DFT results

- Ag$_{4}$CdGe$_{2}$S$_{7}$ (Cc), As on the S site (site 2 of 7), substituted fraction x = 1/14: r²SCAN net spin moment of the cell 1 μB, largest spin moment on one atom 0.265 μB
- SrAg2GeS4 (I222), (001) surface, 11.4 Å film: PBEsol ionization potential 5.00 eV
- ordered Ta$_{1.5}$Nb$_{1.5}$In (I4mm): vdW-DF-cx (remark: doubtful: it includes the strain energy of another functional's geometry) energy of formation -0.01 eV per atom
- YInO3 (P63cm), Cu substituting for In, 1 in 6: HSE06 lattice constant a 6.263 Å, lattice constant c 12.03 Å, mean distance from the doped site to its 5 nearest neighbours 1.966 Å, change in volume per atom -2.223 %
- Cs4KCuO2Se (P4/mmm), I substituting for Se, 1 in 4: SevenNet-0 (machine-learned potential) substitution energy -0.68 eV
- AlCoGe (P4/nmm), (100) face, 5.8-Å-thick slab: optB86b-vdW calculated band gap 0.00 eV
- Ca$_{2}$Ir$_{3}$Ti (P6$_{3}$/mmc), Ta on the Ti site, substituted fraction x = 1/6: HSE06 density of states within about 0.4 eV of the Fermi level 0.495 states/eV per atom
- Sc$_{5}$SnTe$_{5}$ (C2/m), (100) face, 6.1-Å-thick slab: HSE06 work function 4.01 eV
- La$_{2}$P$_{3}$Pd$_{4}$ (C2): r²SCAN lattice constant a 5.928 Å, lattice constant b 5.928 Å, lattice constant c 10.13 Å
- Br$_{2}$NbO, freestanding sheet: HSE06 calculated widest gap near the Fermi level 1.950 eV, calculated gap between filled and empty levels 1.950 eV
- Rb4AuI2Cl (P2/m), S substituting for Cl, 1 in 4: WC (remark: doubtful: it includes the strain energy of another functional's geometry) substitution energy 3.42 eV
- InAlS2 (C2/m), (110) surface, 15.2 Å film: HSE06 calculated smallest direct gap 1.047 eV
- Ti2CrRh (P4/mmm), (110) surface, 4.2 Å film: r2SCAN+rVV10 work function 4.18 eV
- ordered MgGa$_{0.5}$Al$_{1.5}$O$_{4}$ (R3m), neutral Mg vacancy (6-fold site), 56-atom host supercell, chemical potentials taken from the elemental phases: PBEsol defect formation energy 8.86 eV
- AsKSe$_{2}$ (Cc), I on the Se site (site 2 of 4), substituted fraction x = 1/16: B1WC calculated gap between filled and empty levels 1.110 eV, net spin moment of the cell 1 μB, largest spin moment on one atom 0.229 μB
- In4PN3 (P63mc): SCAN (remark: doubtful: it includes the strain energy of another functional's geometry) energy of formation -0.06 eV per atom
- GaInTe$_{3}$ (P2$_{1}$/c), (001) face, 11.0-Å-thick slab: PBEsol ionization potential 5.02 eV
- C$_{2}$Hf$_{2}$NZr (P-3m1), neutral N-on-C antisite, 24-atom host supercell, chemical potentials taken from the elemental phases: r2SCAN+SOC (remark: doubtful: it includes the strain energy of another functional's geometry) defect formation energy -1.71 eV
- BCo$_{2}$GeY, (100)-oriented film, approximately 7 Å thick, indexed in the unit cell of the ordered structure: PBEsol density of states within about 0.2 eV of the Fermi level 0.511 states/eV per atom
- CaNi$_{5}$ (P6/mmm), neutral Ca vacancy, 36-site supercell: r²SCAN density of states within about 0.4 eV of the Fermi level 1.041 states/eV per atom, spin polarisation near the Fermi level -68.87 %, net spin moment of the cell 17.28 μB, largest spin moment on one atom 0.765 μB
- NiRu$_{3}$Sc$_{2}$ (R-3m), Hf on the Sc site, substituted fraction x = 1/8: r²SCAN density of states within about 0.4 eV of the Fermi level 0.809 states/eV per atom
- AuCa$_{5}$Pd$_{4}$ (P4/mmm): r²SCAN (remark: doubtful) density of states within about 0.2 eV of the Fermi level 0.314 states/eV per atom
- BNi$_{2}$ (Fm-3m): r2SCAN+rVV10 density of states within about 0.2 eV of the Fermi level 0.390 states/eV per atom, mean Fermi velocity 5.411 10⁵ m/s
- FeNi$_{2}$Pd$_{3}$ (P2/m): PBEsol+DMFT largest lasting moment of a d shell in the paramagnet 2.923 μB, largest instantaneous moment of a d shell 3.042 μB
- CoRuScZr (F-43m): r²SCAN density of states within about 0.4 eV of the Fermi level 0.481 states/eV per atom
- AuPdTi$_{6}$ (Pm-3), neutral Pd vacancy, 32-site supercell: PBEsol density of states within about 0.4 eV of the Fermi level 1.231 states/eV per atom
- ordered TlBr$_{0.6}$I$_{0.4}$ (C2/m), neutral Br vacancy (6-fold site), 30-site supercell: PBEsol0 calculated widest gap near the Fermi level 1.965 eV, net spin moment of the cell 1 μB, largest spin moment on one atom 0.035 μB
- SSn (P4/nmm), (110) face, 8.8-Å-thick slab: PBEsol mean distance to the nearest neighbour 2.662 Å, distance between the film's outermost nuclei 5.561 Å, shortest distance between two atoms 2.608 Å
- Cd$_{2}$MgS$_{3}$ (Cmc2$_{1}$), (100) face, 18.4-Å-thick slab: HSE06 calculated smallest direct gap 3.105 eV
- Ca$_{2}$RuZn$_{3}$ (R-3m), neutral interstitial H, 24-atom host supercell, chemical potentials taken from the elemental phases: r²SCAN defect formation energy -0.30 eV
- Mo2Te3S (Cm): r2SCAN+rVV10 mean distance from S to its 3 nearest neighbours 2.414 Å, mean distance from Te to its 3 nearest neighbours 2.723 Å
- Mg2Pd4Sn3, (001) film, about 9 Å thick ({0001} on the underlying hexagonal axes), with Ga for the outermost Sn: PBEsol work function 4.66 eV